Simulation summary

rhombohedral TiTaC2 (space group R3m, rhombohedral) | rVV10 (remark: doubtful: it includes the strain energy of another functional's geometry) | formation energy -0.22 eV/atom
orthorhombic PtRh2Al3 (space group Cmmm, orthorhombic) | PET-OMAD-S (machine-learned potential) | formation energy -1.05 eV/atom
trigonal Zn2HgSeTe2 (space group P3m1, trigonal) | DFT (r2SCAN) (remark: doubtful: it includes the strain energy of another functional's geometry) | formation energy -0.46 eV/atom
Sn2GeGa5 (space group P3m1) | DFT (LDA) (remark: doubtful: it includes the strain energy of another functional's geometry) | formation energy 0.13 eV/atom
TaHf2C2Si (space group P3m1) | rev-vdW-DF2 (remark: doubtful: it includes the strain energy of another functional's geometry) | formation energy -0.89 eV/atom
L10 NiFe (space group P4/mmm, tetragonal) | DFT (LDA) | formation energy -0.04 eV/atom
rhombohedral Mg2CdHg3O6 (space group R3, rhombohedral) | DFT (PBEsol) | formation energy -1.14 eV/atom
trigonal InGaSeTe (space group P3m1, trigonal) | PBEsol+D3(BJ) (remark: doubtful: it includes the strain energy of another functional's geometry) | formation energy -0.31 eV/atom
monoclinic Rb6GaAlO6 (space group Cm, monoclinic) | MACE-MPA-0 (machine-learned potential) | formation energy -1.84 eV/atom
hexagonal tin antimonide (SnSb) (space group P6/mmm, hexagonal) | DFT (PBEsol) | formation energy 0.05 eV/atom
trigonal Mn2SSe (space group P3m1, trigonal) | SevenNet-0 (machine-learned potential) (remark: not the ground state) | formation energy -0.43 eV/atom
Sc5Al3N8 (space group P-6m2), P-6m2 order with 75% unlike pairs | DFT (LDA) (remark: doubtful: it includes the strain energy of another functional's geometry) | formation energy -1.84 eV/atom
GaB3N2Sb2 (space group Pmm2) | LDA+SOC (remark: doubtful: it includes the strain energy of another functional's geometry) | formation energy 0.45 eV/atom
cubic Sr2HfZrO6 (space group Fm-3m, cubic) | r²SCAN+rVV10 | formation energy -3.64 eV/atom
rhombohedral PbSnCSe (space group R3m, rhombohedral) | DFT (LDA) | formation energy 0.62 eV/atom
trigonal TiCrN2 (space group P3m1, trigonal) | PET-OMat-S (machine-learned potential) | formation energy -1.11 eV/atom